Calculated properties

crystal & case & functional & remark & result \\
\hline
gaseous Si(O)MeF & name: fluoro(methyl)oxosilicon & G0W0@ωB97X-D3(BJ)//ωB97X-D3(BJ) & - & ionization energy of occupied level 1, counted from the highest, degenerate levels grouped 11.2 eV; ionization energy of occupied level 2, counted from the highest, degenerate levels grouped 11.7 eV; ionization energy of occupied level 3, counted from the highest, degenerate levels grouped 12.6 eV; ionization energy of occupied level 4, counted from the highest, degenerate levels grouped 14.8 eV; ionization energy of occupied level 5, counted from the highest, degenerate levels grouped 15.7 eV; ionization energy of occupied level 6, counted from the highest, degenerate levels grouped 15.8 eV \\
clean InN(0001)-(2×2) with In adatoms & reaction C3H8(g) → CH(CH3)2* + H* (dissociative adsorption; CH(CH3)2 goes to the In adatom and H to the In rest atom) at an adatom and the nearest rest atom (bare In and bare In), slab model with a 1.30 nm² lateral cell & rev-vdW-DF2//r2SCAN+rVV10 & r2SCAN+rVV10 missed its lab check on barriers; the path was followed in a higher electronic state & energy barrier of the reverse step 1.32 eV \\
Cu on a Ni site at the Σ5 (310)[001] symmetric tilt grain boundary of CaF2-type NiSi$_2$ & Ni substitutional site, 2.7 Å off the boundary plane, 1 solute/0.92 nm² & DFT-r2SCAN & not checked against measurements & energy change on moving the solute from a substitutional site in bulk NiSi$_2$ to the segregation site -0.14 eV \\
adsorbate-free anatase TiO$_2$(101) & ordered monolayer of the thiol C6H5F9S (R-SH → RS* + H*, R = 1H,1H,2H,2H-perfluorohexyl, H* on a surface anion) & r2SCAN+rVV10 on rev-vdW-DF2 geometries & this kind of calculation missed its lab check; at one density or more, protons moved, so the layer isn't quite the equation's product & surface density that minimises the energy per adsorbed molecule (2.07, 2.58 and 3.45 compared) 2.58 molecules/nm² \\